At the r²SCAN level, cleavage on the (210) plane of TiC [Fm-3m] (cut between atomic planes 0.97 Å apart, with Ti and C outermost on both sides) shows a rigid decohesion energy at an opening of 1.05 Å of 3.781 J m-2, a rigid decohesion energy at an opening of 1.4 Å of 4.804 J m-2, a rigid decohesion energy at an opening of 1.9 Å of 5.735 J m-2, a rigid decohesion energy at an opening of 2.6 Å of 6.361 J m-2, a rigid decohesion energy at an opening of 3.6 Å of 6.655 J m-2 and an unrelaxed cleavage energy at full separation of 6.749 J m-2.